With HSE03, we obtain for ZnYGaSe2Te2 (C2) a calculated smallest direct gap of 1.624 eV and a hole effective mass (harmonic mean over directions) of 0.468 m₀.

Calculations on VMo4Sn (Cmmm) (at 3 GPa) with r2SCAN yield an a of 4.409 Å, a unit cell dimension b of 13.17 Å, a cell length c of 3.263 Å, a ρ of 9.700 g/cm^3, a mean nearest-neighbour (NN) spacing of 2.707 Å and a d$_{min}$(Mo–first shell) of 2.687 Å.